DFT results

Task: estimate the r2SCAN result for orthorhombic SnWO5 in No. 31 (-4.5% biaxial strain in the (010) plane).
Answer: mean biaxial stress (tension positive) -21.96 GPa

Q: What does PBEsol give for CoNi3Si8 in Pm-3m (+1.5% biaxial strain in the (001) plane, other dimensions held)?
A: The mean biaxial stress (tension positive) is 5.223 GPa.

Q: What does PBE give for HfTa2Nb2N5 in I4mm (-0.75% biaxial strain in the (001) plane)?
A: The mean biaxial stress (tension positive) is -6.029 GPa.

Q: What does LDA give for hexagonal ordered Mg0.5Zn0.5Se in No. 186 (+3.6% biaxial strain in the (0001) plane, other dimensions held)?
A: The mean biaxial stress (tension positive) is 4.196 GPa.

Task: estimate the PBE+D3(BJ) result for WTi2ReS8 in P-6m2 (+1.6% biaxial strain in the (0001) plane).
Answer: mean biaxial stress (tension positive) 3.371 GPa

Q: What does PBEsol give for monoclinic Ge4ScBi3Te10 in No. 6 (+1.5% biaxial strain in the (001) plane)?
A: The mean biaxial stress (tension positive) is 1.485 GPa.

Task: estimate the PBE result for LuTaO4 in P2/c (-3% biaxial strain in the (001) plane).
Answer: mean biaxial stress (tension positive) -7.478 GPa

Task: estimate the PBEsol result for monoclinic ordered Ga0.75Al0.25As in No. 6 (+2% biaxial strain in the (001) plane).
Answer: mean biaxial stress (tension positive) 3.031 GPa

Task: estimate the r2SCAN+D3(BJ) result for monoclinic SbGaSe2Te in No. 12 (+3% biaxial strain in the (100) plane, other dimensions held).
Answer: mean biaxial stress (tension positive) 2.967 GPa

Q: What does PBEsol give for rhombohedral ordered KCl0.5Br0.5 in No. 166 (-1% biaxial strain in the (0001) plane)?
A: The mean biaxial stress (tension positive) is -0.246 GPa.

Task: estimate the PBEsol result for ε-Ag3Sn in No. 59 (-2.4% biaxial strain in the (001) plane).
Answer: mean biaxial stress (tension positive) -2.963 GPa

Task: estimate the MACE-MPA-0 (machine-learned potential) result for rhombohedral Bi2RuFeO6 in No. 146 (+3% biaxial strain in the (0001) plane).
Answer: mean biaxial stress (tension positive) 4.252 GPa

Q: What does r2SCAN give for monoclinic ordered CdS0.75Se0.25 in No. 12 (-1.5% biaxial strain in the (001) plane, other dimensions held)?
A: The mean biaxial stress (tension positive) is -3.003 GPa.

Task: estimate the r2SCAN result for rhombohedral AuAg3In in No. 160 (+0.75% biaxial strain in the (0001) plane).
Answer: mean biaxial stress (tension positive) 0.822 GPa

Task: estimate the PBE result for tetragonal RbCuAlN2 in No. 115 (+1% biaxial strain in the (001) plane) (remark: doubtful).
Answer: mean biaxial stress (tension positive) 1.226 GPa

Q: What does PBEsol give for orthorhombic ordered W0.5Mo0.5O3 in No. 25 (-4.5% biaxial strain in the (001) plane, other dimensions held)?
A: The mean biaxial stress (tension positive) is -25.25 GPa.

Q: What does PBEsol give for CsCl-type FeAl (+2% biaxial strain in the (110) plane, other dimensions held) (remark: doubtful)?
A: The mean biaxial stress (tension positive) is 8.338 GPa.

Task: estimate the PBE result for orthorhombic CaCeZr2O7 in No. 74 (+3% biaxial strain in the (100) plane, other dimensions held).
Answer: mean biaxial stress (tension positive) 8.857 GPa

Q: What does PBE give for GeSiN2O in Cm (-2.25% biaxial strain in the (001) plane)?
A: The mean biaxial stress (tension positive) is -6.202 GPa.

Q: What does PBE give for orthorhombic Zn3SeTe2 in No. 36 (+4.5% biaxial strain in the (001) plane)?
A: The mean biaxial stress (tension positive) is 3.839 GPa.

Q: What does PBE give for HgSiN2 in P3m1 (+2.4% biaxial strain in the (11-20) plane)?
A: The mean biaxial stress (tension positive) is 5.848 GPa.

Q: What does LAK give for tetragonal In2AlNSb2 in No. 119 (-3% biaxial strain in the (001) plane)?
A: The mean biaxial stress (tension positive) is -2.446 GPa.

Task: estimate the r2SCAN result for tetragonal SnSi2CGe2 in No. 119 (-0.8% biaxial strain in the (001) plane).
Answer: mean biaxial stress (tension positive) -1.187 GPa

Task: estimate the PBEsol result for rhombohedral ordered Hg0.5Zn0.5S in No. 160 (-2.4% biaxial strain in the (11-20) plane, other dimensions held).
Answer: mean biaxial stress (tension positive) -4.117 GPa